Simulation summary

compound  system  method  remark  axial ⁹¹Zr hyperfine coupling b (A∥ = a + 2b) [MHz]
m-zirconia  complex of the H interstitial and the H interstitial, charge -1, spin 1/2, about C1 symmetry, nucleus: Zr with 7 O at 2.08 to 2.26 Å, 3.24 Å from the atom with the most spin  DFT-HSE06  hardly checked against measurements for such a metal; this charge is never the stable one; the orbital term is left out, and may be large; the isotropic part lacks core polarization  -5.18